Computed values

DFT (PBE) gives TaZrC$_2$ [R$\bar{3}$m] a formation energy of -0.81 eV per atom.
r2SCAN meta-GGA gives Ga$_2$AsCl [Pmn2$_1$] (+2% biaxial strain parallel to (001)) an average volume per atom of 27.0 Å^3/atom.
DFT (PBE) gives Mn$_2$CuScS$_4$ [P4/mmm] an average volume per atom of 16.1 Å^3/atom.
DFT (PBEsol) predicts that ZrSi$_3$C$_2$Ge$_2$ [Cmm2] (under 5 GPa pressure) has an average volume per atom of 15.1 Å^3/atom.